DFT results

formula	case	method	remark	removal energy (at the easiest site found, with any ligands taken from the surface) [eV]
Ge(111), with one Cl on each top Ge atom, after adsorbing 1.6 Cl per nm²	removal of one surface atom as GeCl2(g), 1.25 nm² cell	RPBE//r2SCAN+rVV10	not checked against measurements; a rebuilt layer, which a real surface needn't reach; an upper bound	-0.31
O-covered GaAs(110) at a coverage of 4.4 O atoms/nm², starting from the clean surface	removal of one surface atom as GaO(g), simulation cell with a 1.35 nm² cross-section parallel to the surface	rev-vdW-DF2//r2SCAN+rVV10	not checked against measurements; a rebuilt layer, which a real surface needn't reach; an upper bound	5.79
initially bare Rh(111), after adsorbing 16.1 N per nm²	removal of one surface atom as Rh(g), 0.75 nm² cell	rev-vdW-DF2//r2SCAN+rVV10	not checked against measurements; a rebuilt layer, which a real surface needn't reach; an upper bound; r2SCAN+rVV10's magnetism here may be an artefact	6.91
4H-SiC(11-20), clean before adsorbing 14.9 F nm⁻²	removal of one surface atom as CF4(g), simulation cell with a 1.07 nm² cross-section parallel to the surface	RPBE//r2SCAN+rVV10	not checked against measurements; a rebuilt layer, which a real surface needn't reach; an upper bound	4.70
3/4-ML F-covered GaN(0001) (ML = one F per top Ga) after uptake of 1.0 HF per nm²	removal of one surface atom as GaF3(g), simulation cell with a 1.05 nm² cross-section parallel to the surface	r2SCAN+rVV10	not checked against measurements; an upper bound; the polar slab has an unscreened field	6.02